{"compound": "TaCu₂ScO₆", "space_group": "R3, #146", "method": "DFT (r2SCAN)", "net magnetic moment [μB per atom]": 0.05}